formula & system & theory & remark & ionization potential change ΔI compared with the bare slab (bulk valence band top to vacuum level, both faces averaged) [eV] \\
\hline
a free-standing (100) film of 6 cation layers cut from antipolar orthorhombic (Pbca) HfO2 & indexed on a 10.0 × 5.2 × 5.0 Å cell, with 4 H2O taken up on each face per 26 Å² cell & one-shot HSE06 on r2SCAN+rVV10 orbitals and geometries & not checked against measurements; some molecules are loosely bound and turn easily; sensitive to the arrangement of H & -0.03 \\